DFT results

- SiO2 in a low-density amorphous state, one H2O molecule, one amorphous cell, at the diffusion path's bottleneck, nearest atom 3.04 Å from its center in the gas-free matrix, minimum penetrant–matrix distance H–O 2.51 Å: transition-state theory on r2SCAN+rVV10 (remark: not checked against measurements; the glass is a bond-switching model; may hold only below about 10^5 Pa; one of the path's saddles is unconfirmed, so the barrier may be too low; a lower path may be missing; uncertain by an order of magnitude or more; a real film may be far more permeable) log10 of the permeability in mol/(m s Pa) (that cell's, dilute gas, 25 °C) -10.0
- low-k organosilicate glass (SiCOH) with a 2:3 CH3:Si ratio (Si27C18O45H54 supercell), one HCl molecule, at the bottleneck of one simulation cell, centered 1.82 Å from the nearest atom of the unperturbed glass, shortest guest–host contact H···H 2.24 Å: transition-state theory on r2SCAN+rVV10 (remark: not checked against measurements; the glass is a bond-switching model; may hold only below about 10^5 Pa; a lower path may be missing; uncertain by an order of magnitude or more; a real film may be far more permeable) log10 of the permeability in mol/(m s Pa) (that cell's, dilute gas, 25 °C) -15.9
- amorphous Si40O40N18C10H14 cell representing SiOCN with 11 at.% H, one Cl2 molecule: transition-state theory on r2SCAN on r2SCAN+rVV10 geometries (remark: not checked against measurements; the glass is a bond-switching model; for the intact gas, which may also react with the glass; may be too low, as a cell with no path isn't counted; uncertain by an order of magnitude or more; a real film may be far more permeable) log10 of the permeability in mol/(m s Pa) (dilute gas, 200 °C, median over 2 cells) -25.8, log10 of the permeability in mol/(m s Pa) (dilute gas, 400 °C, median over 2 cells) -22.9
- a-C:H with 36 at.% H (modeled as C96H54), one triplet O2 molecule, one cell's permeation bottleneck, inside a ring of 21 C, center 1.44 Å from the nearest original glass atom position, tightest contact 1.94 Å from O to H: transition-state theory on r2SCAN+rVV10 (remark: not checked against measurements; the glass is a bond-switching model; the search can miss sites where the gas takes an electron or reacts; uncertain by an order of magnitude or more; a real film may be far more permeable) log10 of the permeability in mol/(m s Pa) (that cell's, dilute gas, 200 °C) -25.7, log10 of the permeability in mol/(m s Pa) (that cell's, dilute gas, 400 °C) -22.4